[r2SCAN] tetragonal YNi2Si2 (I4/mmm, no. 139): density of states within about 0.4 eV of the Fermi level = 0.570 states/eV per atom
[PBEsol] stannite-type Cu2FeGeS4, Ge-site Ga (Ga_Ge), 1 out of 4: density of states within about 0.4 eV of the Fermi level = 0.384 states/eV per atom, spin polarisation near the Fermi level = -31.90 %, net spin moment of the cell = 15.44 μB, largest spin moment on one atom = 2.977 μB